According to DFT-PBEsol, the (0001) face of TaGeSi [P3₂12] (d_slab = 11.1 Å) has a N(E) within ~0.2 eV of EF of 0.684 states/eV per atom.